TaVS5 [Pmm2], at 3 GPa
functional: DFT (LDA)
V/N: 19.3 A^3/atom

Ag2In2TeSe3 [Fmm2]
functional: DFT-PBE
ΔH_f: -0.38 eV/atom

hexagonal Pr2MoN2O2 [P-6m2, hexagonal], at 2.5 GPa
functional: DFT-PBE
DOS near E_F (about ±0.2 eV): 1.844 states/eV per atom
highest spin moment of any atom: 1.864 Bohr magnetons

orthorhombic niobium tungsten molybdenum sulfide (NbWMo2S8) [Pmm2, orthorhombic]
functional: rev-vdW-DF2
DOS near E_F (about ±0.4 eV): 0.300 states/eV per atom
Voigt–Reuss–Hill shear modulus: 39.65 GPa
E_Hill: 98.59 GPa
Poisson's ratio (Voigt–Reuss–Hill average): 0.243